First-principles data

Task: estimate the r2SCAN meta-GGA result for the Rh vacancy on fcc Rh(100) (ideal cut) (remark: not checked against measurements; may include the magnetism of the slab's underside; uses lower magnetic states in which it wasn't relaxed).
Answer: attempt frequency ν0 from Vineyard's formula 92 THz and TS imaginary frequency (magnitude) 1.8 THz

Task: estimate the ωB97M(2)//PBE0-D3(BJ) result for the gas-phase reaction YCl3(SMe2) → YCl3 + Me2S (remark: not checked against measurements).
Answer: bond dissociation enthalpy at 298 K 123.5 kJ/mol

Q: What does PBEsol (partly with r²SCAN force constants) + T-matrix and Boltzmann transport give for Fe on Si's site in 4H-SiC (space group P63mc) (4H polytype, hexagonal (h) Si site, charge -1, 5 unpaired electrons, no free-carrier scattering, averaged over directions) (remark: the same calculation in r2SCAN missed its lab check on dopants that give free carriers; the defect's scattering is probably a little low; leaves out scattering by the defect's spin or reorientation)?
A: The critical defect density nc for a 10% loss of lattice thermal conductivity (LTC) at room temperature is 5.3e+18 per cm³ and the critical defect density nc for a 50% loss of lattice thermal conductivity (LTC) at room temperature is 1.1e+20 per cm³.

Task: estimate the RPBE result for Cl substituting for Co at the coincidence interface of Si-terminated CoSi2(111) with Ti(0001) (one solute atom per 0.86 nm², with Ti strained -2.2% and -2.2% to fit a 7:12 surface-cell match at 10.9° rotation) (remark: the same calculation in r2SCAN missed its lab check; an idealized interface, with no sites tried inside the Ti; the partner has distorted; the fracture surfaces are metastable; a lower, rearranged form isn't counted; the interface was relaxed in a higher electronic state; the conductor would break within itself first).
Answer: Δ(2γ_int) per solute atom in the Rice-Wang model, solute on the CoSi2 fracture surface (negative = embrittling) -3.15 eV

Q: What does RPBE + defect scattering theory give for Ge incorporated on the Cu sublattice in Cu-Al compound CuAl2 (space group I4/mcm) (remark: not checked against measurements)?
A: The direction-averaged residual resistivity per atomic percent in the dilute limit is 2.33 μΩ cm per at.%.

Q: What does rev-vdW-DF2 give for a pseudomorphic Ru overlayer on Mg(0001) (remark: the same calculation in r2SCAN+rVV10 missed its lab check on wetting)?
A: The incremental formation energy per atom of layer 1 vs. unstrained bulk metal (negative values indicate wetting) is 2.17 eV, the incremental formation energy per atom of layer 2 vs. unstrained bulk metal is 0.62 eV, the incremental formation energy per atom of layer 3 vs. unstrained bulk metal is 0.70 eV, the first-monolayer wetting energy per unit area relative to the bulk metal (negative = wetting) is 3.94 J/m², the binding energy per atom of the first monolayer relative to free atoms (positive = bound) is 4.99 eV and the energy per atom to bury the first monolayer beneath the top substrate layer is -1.39 eV.

Q: What does ωB97M-V/C-PCM//B3LYP-D4 give for Ge–O bond cleavage in GeCl(OH)2-OGeH3 (a cluster model of GeO2) by HCl in aqueous solution (3 additional explicit water molecules, 1 M preassociated etchant, associative pathway) (remark: this method missed its lab check)?
A: The free energy of activation ΔG_act (25 °C, max. rise from reactants or any prior minimum) is 29.1 kJ/mol and the base-10 logarithm of the per-bond Eyring rate in s⁻¹ at 25 °C and a pre-associated etchant concentration of 1 mol L⁻¹ is 7.7.

Q: What does HSE06 on r²SCAN+rVV10 geometries give for paired La_Hf and V_O at the 180° DW on (010) in o-HfO2 (Pca2_1) (with the tetragonal pattern reversed and the polar layers in register, which is locally Pbca, charge +1, defect at (0, 0, 0) and (0.25, -0.25, 0.25) of the non-polar parent's cell, 3-fold O site, one defect per 53 Å² of wall, wall moving with oxygen staying in its cation tetrahedron) (remark: not checked against measurements)?
A: The activation energy for motion of an equal area of pristine domain wall is 1.934 eV.

Task: estimate the DFT (PBEsol) result for N-doped Σ13 (431)[-111] symmetric tilt grain boundary in fcc Cu (area per solute atom of 0.98 nm²) (remark: the same calculation in r2SCAN missed its lab check).
Answer: min E_seg vs. interstitial solute in bulk Cu (E_seg < 0: segregation favored) -0.77 eV

Q: What does r²SCAN on r²SCAN+rVV10 geometries give for a Cl atom (bonded to Zr) of intact adsorbed ZrCl4 on β-Si3N4(0001) (6.0 NH2/nm², 6.0 NH/nm²) (adsorbed at a surface density of 0.67 × 10¹⁴ per cm²)?
A: The Q_Bader of Cl (ground state) is -0.61 e.

Q: What does PBEsol ΔSCF on r²SCAN geometries give for an O atom (bonded to 2 Mo at 2.15 to 2.27 Å and 2 Hf at 2.17 to 2.21 Å; 1.6 Å into the monoclinic HfO2(010) from the electrode's outer plane) in a stack of monoclinic HfO2(010) between Mo(110) electrodes (remark: atoms' shifts narrowly missed their lab check; one small model of the interface; the oxide's binding energies are probably too high)?
A: The binding energy of the oxygen 1s core level from the Fermi energy, calibrated using one experimental line is 531.03 eV.

Task: estimate the HSE06 on r²SCAN geometries result for an O atom (bonded to 2 In and 2 Zn; 3.35 Å from the defect) at an O vacancy (charge +2; the missing O was bonded to 1 Ga and 2 Zn; nearest metals Ga at 2.0 Å, Zn at 2.1 Å, Zn at 2.7 Å, Ga at 3.1 Å and Ga at 3.1 Å) in melt-quenched amorphous InGaZnO4 (quench rate 3 K/ps) (remark: such values missed their lab check; a learned potential made the glass; the structure isn't a minimum in HSE06; includes a lasting rearrangement of the glass).
Answer: ¹⁷O QCC (C_Q) -2.51 MHz

Q: What does PBE0-D3(BJ)/SMD//B3LYP-D4 give for Mo–O bond cleavage in MoO2(OH)-OMoO2OH (a cluster model of MoO3) by H3PO4 in aqueous solution (with 3 extra explicit water molecules and 1 M etchant, route where the new group first attaches to the metal) (remark: this method missed its lab check; includes the metal's uptake of water; the metal may hold too few waters; forms with a further bridge, which can be much lower, were left out)?
A: The ΔG of the reactant complex vs. separated reactants (25 °C) is -17.6 kJ/mol, the ΔG_TS1 relative to the sum of the isolated reactants (Mo–O bond making, T = 25 °C) is 2.1 kJ/mol, the ΔG(separated reactants → intermediate) at 25 °C, with the bond still intact and a new ligand other than water on the metal is -6.0 kJ/mol, the free energy of the second transition state (Mo–O bond breaking) relative to the isolated reactants at 25 °C is 10.8 kJ/mol and the ΔG of the product complex vs. separated reactants (25 °C) is -3.1 kJ/mol.

Task: estimate the HSE06 + Boltzmann transport with a constant mean free path result for Y2Al3Si2 (yttrium aluminum silicide) (space group C2/m) (r2SCAN-relaxed structure, b < c < a) (remark: not checked against measurements).
Answer: transverse orbital magnetoresistance ratio averaged over three axes for field times mean free path of 100 T nm 1.3 %, transverse orbital magnetoresistance ratio averaged over three axes for field times mean free path of 1000 T nm 44 %, three-axis-averaged longitudinal orbital magnetoresistance at Bλ = 100 T·nm 0.96 % and three-axis-averaged longitudinal orbital magnetoresistance at Bλ = 1000 T·nm 32 %

Q: What does B2GP-PLYP-D3(BJ)//ωB97X-D3(BJ) give for the vapor-phase elimination of atomic H from GeH2I2 to give GeHI2 (remark: not checked against measurements)?
A: The 0 K bond dissociation energy is 3.14 eV.

Q: What does RPBE ΔSCF on r²SCAN+rVV10 geometries give for a C atom (bonded to O and Co, and to Ti of the surface) of intact adsorbed CoCp(CO)2 on pristine TiN (100) facet (adsorbed at a surface density of 0.86 × 10¹⁴ per cm²) (remark: its lab check passed, but had no case like this; partly dissociated, with a bond stretched by over 18%)?
A: The binding energy Eb of the carbon 1s level with respect to the Fermi energy after calibration to one experimental line is 285.79 eV.

Task: estimate the r²SCAN+rVV10 result for a free-standing HfO2 slab (parent phase: tetragonal P42/nmc, orientation: (110), cation layers: 6) (indexed with a = 3.6 Å, b = 3.6 Å, c = 5.2 Å, clean slab biaxially strained by -1.5%) (remark: not checked against measurements; it may have no barrier to the lower form; only metastable).
Answer: surface energy (mean of both faces, relative to the equally strained crystal) 2.2 J/m², formation energy from unstrained monoclinic (P21/c) bulk 723.2 meV per cation, ΔE above the lowest-energy configuration found for the same film 121 meV per cation and magnitude of the vacuum-level step across the film 0.01 eV

Q: What does r²SCAN-D4//ωB97X-D3(BJ) give for the gas-phase dissociative electron attachment e⁻ + MoCp2(NH2) → MoCp2⁻ + NH2 (remark: not checked against measurements)?
A: The thermochemical onset at 0 K is 1.79 eV.

Q: What does r2SCAN meta-GGA give for off-center N_Mo in Mo (space group Im-3m)?
A: The relaxation volume V_rel calculated with a supercell of 216 lattice sites is -3.1 Å3, the nearest defect atom–Mo distance is 2.03 angstrom, the off-center displacement of the N defect atom is 1.37 angstrom and the Q_Bader(N), defect atom is -1.41 e.

Task: estimate the transition-state theory on r²SCAN+rVV10 result for the reaction [C4H6O2]H* + RuO4 → [C4H6O2]ORuO2(OH)* at a full inhibitor layer of butanoic acid (bound by nPrCOOH + OH* → C4H7O2* + H2O; 3.4 per nm²) on OH-terminated amorphous SiO2 (4.1 OH nm⁻²) (surface cell area 1.45 nm², p = 10 Pa) (remark: not checked against measurements; one patch of a glass that a learned potential made; the slab has a lower form; with estimated vibrations).
Answer: Arrhenius activation energy for reaction from the adsorbed state (250 °C) 0.99 eV, log10 A (s⁻¹), reaction from the adsorbed state, 250 °C 12.3, base-10 logarithm of the unimolecular rate constant from the adsorbed state in s⁻¹ at 250 °C 2.9, log10 of the rate constant of the reverse reaction in s⁻¹ at 250 °C -4.8 and lg of the reactive collision probability at the surface at 250 °C -8.2

Q: What does scalar-relativistic r²SCAN give for an isolated neutral He–As atom pair (lowest unrestricted SCF solution located)?
A: The expectation value of the total spin-squared operator S² at r = 0.7 Å is 0.76, the expectation value of the total spin-squared operator S² at r = 0.8 Å is 0.76, the expectation value of the total spin-squared operator S² at r = 0.9 Å is 0.76, the expectation value of the total spin-squared operator S² at r = 1 Å is 0.76, the expectation value of the total spin-squared operator S² at r = 1.1 Å is 0.76 and the expectation value of the total spin-squared operator S² at r = 1.2 Å is 0.76.

Task: estimate the transition-state theory on rev-vdW-DF2//r²SCAN+rVV10 result for the reaction O-H* + SiMe3(NMe2) → O-SiMe3* + HNMe2 (SiMe3(NMe2) = (dimethylamino)trimethylsilane) on disordered RuO2 layer on Ru(0001), with 3.8 OH per nm² (a model of ruthenium's native oxide) (1.57 nm² cell, gas at 10 Pa) (remark: this method missed its lab check on sticking probabilities; a structure isn't fully relaxed; includes a change of the surface's moments; includes a rearrangement of the surface; its electronic state is in doubt; one patch of a glass that a learned potential made; other bonds change too; with estimated vibrations).
Answer: Arrhenius activation energy for reaction from the adsorbed state (250 °C) 0.90 eV and base-10 logarithm of the unimolecular rate constant from the adsorbed state in s⁻¹ at 250 °C 6.2

Q: What does HSE06-D3(BJ)//r²SCAN+rVV10 give for the etch step (*Ge)3GeH + HF(g) → (*Ge)3GeF + H2(g) (HF replacing H) on (111) surface of germanium with every outermost atom terminated by a single hydrogen atom (computational cell spanning 1.25 nm² in the surface plane) (remark: not checked against measurements)?
A: The adsorption energy ΔE_ads of the unreacted species (more negative = more strongly bound) is -0.14 eV, the overall reaction energy (isolated reactants to isolated products) is -0.23 eV, the reaction energy ΔEr (free reactants to adsorbed products, desorption excluded) is -0.30 eV and the desorption energy of the gas-phase product is 0.07 eV.

Task: estimate the rev-vdW-DF2//r²SCAN+rVV10 result for the reaction Al* + 3 F* + 3 SiBr4(g) → AlBr3(g) + 3 SiFBr3(g) at the added Al atom (originally bonded to 5 F) on α-AlF3(01-12) with one added AlF3 unit (1.92 nm² cell) (remark: r2SCAN+rVV10 missed its lab check on which materials etch).
Answer: overall energy of reaction per atom etched 2.14 eV

Q: What does B3LYP-D4/C-PCM with 12 explicit outer waters give for C3H5O3⁻ in aqueous solution (singlet, protonated at alcohol O; ligand, in any protonation state: L-lactate)?
A: The mean H-bond count with outer waters (solute as donor) is 0.7 and the avg. no. of H-bonds accepted from outer H₂O is 5.7.

Q: What does LAK + a wind-force scattering model give for the jump of one matrix hafnium atom into an adjacent vacant hafnium site in Hf-Al compound HfAl (space group Cmcm) (jump vector (0, -0.33, 0.5) in fractional coordinates, jump length 4.12 Å) (remark: the same calculation in r2SCAN missed its lab check; its sign is often wrong in transition metals)?
A: The electron-wind coefficient K = Z*_wind ρ for current along the jump (negative for a push along the electron flow) is -226 μΩ·cm.

Q: What does harmonic transition-state theory on r²SCAN+rVV10//rev-vdW-DF2 give for the loss of one H atom from adsorbed CH3CNCH3 to the Al/Rh-terminated RhAl(110) surface, leaving CH3CNCH2* and H* (remark: the same calculation in rev-vdW-DF2 missed its lab check on barriers)?
A: The log10(k1/s⁻¹), forward step, T = 200 °C is -0.6, the log10(k1/s⁻¹), forward step, T = 300 °C is 1.6, the log10(k1/s⁻¹), forward step, T = 400 °C is 3.2 and the log10 kb (s⁻¹ per site, unit coverages) at 300 °C is 7.0.

Task: estimate the B3LYP-D4/C-PCM result for the second transition state in the aqueous cleavage of the Si-N bond of Si(NH2)F2-NHSiH3 (a cluster model of silicon nitride) by OH⁻ (3 further explicit waters, etchant at 1 mol/L, associative path; at this point: H transfer).
Answer: silicon–nitrogen separation along the bond to the leaving group 1.909 angstrom and imaginary-mode frequency νi (magnitude) 939 cm-1

Task: estimate the r²SCAN+rVV10 result for antipolar orthorhombic (Pbca) Hf0.5Zr0.5O2 with La on 12.5% of the cation sites and Ta on 12.5% of the cation sites (stress-free, one quasi-random Hf12Zr12La4Ta4O64 cell).
Answer: ECN of Ta 6.5, mean bond length around Ta 2.045 angstrom, ECN of O 3.2 and mean bond length around O 2.140 angstrom

Q: What does r2SCAN meta-GGA give for an O atom (bonded to 2 In, 1 Ga and 1 Zn; 3.99 Å from the defect) at interstitial H (charge -1; as H on metal; nearest metals In at 2.1 Å, In at 2.2 Å, In at 2.2 Å, In at 2.9 Å and Zn at 2.9 Å) in amorphous phase of In-Ga-Zn-O with 5:1:6 cation stoichiometry (remark: such values missed their lab check; a learned potential made the glass; usually not the lowest form at this charge)?
A: The ¹⁷O QCC (C_Q) is -2.41 MHz and the EFG asymmetry parameter η is 0.61.

Q: What does optB88-vdW//rev-vdW-DF2 give for the reaction AlCpCl* → Al(Cp)* + Cl* on Al/Co-terminated CoAl(110) (remark: this method puts whole depositions too far uphill)?
A: The ΔEr (each adsorbed species calculated separately) is 0.22 eV.

Q: What does r²SCAN+rVV10 give for the hydroxylated monoclinic ZrO2(-111) surface bearing 4.5 bridging OH/nm², after 0.8 OH/nm² were substituted by Br (simulation cell with a 1.33 nm² cross-section parallel to the surface) (remark: from a provisional projection)?
A: The mean ICOHP per Br-Zr bond, added Br with 1 Zr neighbors is -2.81 eV and the ICOBI bond index of the Br–Zr bonds, averaged over added Br with Zr coordination number 1 is 0.50.